Calculations on the reaction PC8H19O3* → C8H18 + PHO3* at a full inhibitor layer of octylphosphonic acid (bound by OctPO3H2 → PC8H18O3* + ½ H2; 5.4 per nm²) on W(110) (clean surface) (A = 1.48 nm² per cell) with r2SCAN+rVV10 yield a d$_{TS}$(P–C) of the bond cleaved in the reaction of 2.30 Å and a lower bound on ν$_{imag}$ of the transition state of 1120 cm^-1.